Computed values

Q: What does DFT-r2SCAN give for orthorhombic Li2Be2SiTe5 in Imm2?
A: The electron effective mass is 0.38 m_e.

Q: What does r2SCAN+rVV10 give for Ga2Se3 in R3m?
A: The electron effective mass is 0.30 m_e.

Q: What does DFT-r2SCAN give for tetragonal SrMnSbF in P4/nmm?
A: The electron effective mass is 2.18 m_e.

Q: What does DFT-r2SCAN give for inverse spinel MgIn2O4 in Imma?
A: The electron effective mass is 0.25 m_e.

Task: estimate the DFT-r2SCAN result for orthorhombic calcium tin iodide (CaSnI4) in Pmm2.
Answer: electron effective mass 0.26 m_e

Task: estimate the r2SCAN+rVV10 result for β-CsSnI3.
Answer: electron effective mass 0.13 m_e

Task: estimate the DFT-r2SCAN result for rhombohedral Ba2HfPoO6 in R-3.
Answer: electron effective mass 0.59 m_e

Q: What does DFT-r2SCAN give for trigonal Si4CH3Br in P3?
A: The electron effective mass is 0.34 m_e.